Simulation summary

Crystal, Space group, Theory, Result
orthorhombic CdSc2S4, Aem2, DFT-LDA, formation energy -1.38 eV/atom
orthorhombic LiMnF3, Pccn, DFT (PBE), lattice constant a 5.003 Å; lattice constant b 8.838 Å; lattice constant c 10.71 Å; density 3.335 g/cm³; mean distance to the nearest neighbour 1.977 Å; shortest distance from Mn to another atom 2.106 Å